DFT (r2SCAN) run on CaFeRuAs2 [I-4m2] finished: As quadrupolar coupling constant CQ (absolute value) = 22.6 MHz, position of the highest-frequency peak in the arsenic NQR spectrum = 12.7 MHz
DFT (r2SCAN) run on orthorhombic BaCu2Zn [Pmmn] finished: width of the hyperbolic frequency range = 0.00 eV, mean ε2 over 800–2500 nm (interband only, no Drude term) = 30